Computed values

Q: What does B3LYP-D4/C-PCM with 12 explicit outer waters give for Ba(OH)(H$_{2}$O)$_{7}$⁺ (aq) (dodecahedral, singlet)?
A: The average Ba–OH bond length is 2.719 angstrom, the mean bond length ⟨Ba–O$_{w}$⟩ is 2.895 angstrom, the number of solute–H···OH₂ hydrogen bonds to the outer waters is 13 and the number of H-bonds accepted by the solute from the outer waters is 7.